Calculated properties

When Ti(NMe2)4 adsorbed on bare Ru(0001) (coverage 0.99 per nm², intact) is calculated with vdW-DF2, the shortest adsorbate–surface N–Ru distance is 2.28 Å.